Simulation summary

Within WC, A-type La2O3 is found to have a lowest Γ-point phonon frequency excluding acoustic modes (imaginary reported as negative) of 110.2 cm-1.
Within r²SCAN+D4, Mg3Al2O6 [R3m] (-1.6% biaxial strain in the (0001) plane) (remark: doubtful) is found to have an orientationally averaged effective hole mass (harmonic average) of 4.303 m₀.